First-principles data

beta-LiSn (space group I41/amd) / DFT-r2SCAN / formation energy: -0.3 eV per atom; vs experimental value: LiSn (ζ): formation enthalpy = -70.2 kJ/mol, or -0.364 eV/atom
RhTaBaO6 (space group P312) / DFT-r2SCAN / formation energy: -2.2 eV per atom
Ni5Pt (space group P4/mmm) / DFT-r2SCAN / formation energy: 0.0 eV per atom
Sn2CuAuAg7 (space group Cm) / r2SCAN+SOC (remark: doubtful: it includes the strain energy of another functional's geometry) / formation energy: 0.0 eV per atom
AlTi2HfN (space group Cmcm) / SevenNet-l3i5 (machine-learned potential) / formation energy: -1.0 eV per atom
Eu2Rh2Al8SiGe3 (space group I4mm) / MACE-MPA-0 (machine-learned potential) / formation energy: -0.6 eV per atom
VHfS2Se2 (space group Cm) / HSE06+D3(BJ) (remark: doubtful: it includes the strain energy of another functional's geometry) / formation energy: -1.3 eV per atom
Bi2SnBa (space group Cmcm) / DFT-HSE06 (remark: doubtful: it includes the strain energy of another functional's geometry) / formation energy: -0.5 eV per atom
YbPdPb (space group P-62m) / PET-OMat-S (machine-learned potential) / formation energy: -0.7 eV per atom
lithium chloride (space group P63/mmc) / DFT-r2SCAN / formation energy: -2.1 eV per atom; vs experimental value: LiCl (Fm-3m): formation enthalpy = -408.7 kJ/mol (298.15 K)
Au2BaP4 (space group Fddd) / DFT-r2SCAN / formation energy: -0.6 eV per atom
InGe6Te8 (space group R-3), sheet, 1 layer / DFT (LDA) (remark: doubtful: it includes the strain energy of another functional's geometry) / formation energy: 0.1 eV per atom
HfZr5Cu10 (space group I4/mmm) / DFT-r2SCAN / formation energy: -0.1 eV per atom
ZnGePAs (space group Cc) / OFR2 (remark: doubtful: it includes the strain energy of another functional's geometry) / formation energy: -0.2 eV per atom
ordered Cs2Tl2Te2Se0.5S0.5 (space group P-1) / DFT-r2SCAN / formation energy: -0.8 eV per atom
HfZr2ZnP (space group Cmc21) / rVV10+SOC (remark: doubtful: it relaxed to a cell whose proportions differ from the given one's by over 8%) / formation energy: -0.6 eV per atom
W2B2C (space group Imm2) / RPA@r2SCAN / formation energy: 0.3 eV per atom
ordered Sn0.75Ge0.25O2 (space group Immm) / rSCAN (remark: doubtful: it includes the strain energy of another functional's geometry) / formation energy: -1.9 eV per atom
tetragonal double perovskite AuAgCs2Cl6 / DFT-PBEsol / formation energy: -1.1 eV per atom
InCdAu8Sb6 (space group Immm) / PET-OMat-S (machine-learned potential) / formation energy: -0.1 eV per atom
ordered Li2BeSn0.75Ge0.25 (space group P-43m) / MACE-MPA-0 (machine-learned potential) / formation energy: -0.2 eV per atom
InSnAuSe3 (space group Cmcm) / DFT-HSE06 / formation energy: -0.4 eV per atom
SnAg4Sb (space group P4/mmm) / DFT-PBEsol / formation energy: 0.0 eV per atom
PtIr4V5 (space group P4/mmm) / SevenNet-l3i5 (machine-learned potential) / formation energy: -0.5 eV per atom
ordered Mg0.2Cd0.8Se (space group Cm) / vdW-DF3-opt2 (remark: doubtful: it includes the strain energy of another functional's geometry) / formation energy: -0.7 eV per atom
Pt5Se7Te3 (space group Cm), sheet, 1 layer / mBEEF (remark: doubtful: it includes the strain energy of another functional's geometry) / formation energy: -0.4 eV per atom
ordered Cd0.25Zn0.5Hg0.25S0.25Te0.75 (space group Amm2) / DFT-r2SCAN / formation energy: -0.5 eV per atom
BiSn3Au6 (space group Cmc21) / PET-MAD-S 1.6 (machine-learned potential) / formation energy: 0.0 eV per atom
RhCa2 (space group I4/mcm) / PET-MAD-S 1.6 (machine-learned potential) / formation energy: -0.3 eV per atom
BiAu4In2Sb (space group Amm2) / optB88-vdW (remark: doubtful: it includes the strain energy of another functional's geometry) / formation energy: 0.0 eV per atom
AlCo3Zr2 (space group P63/mmc) / DFT-r2SCAN / formation energy: -0.3 eV per atom
SnHfS4 (space group C2/c), 2D form, 1L / r2SCAN+D3(BJ) / formation energy: -1.1 eV per atom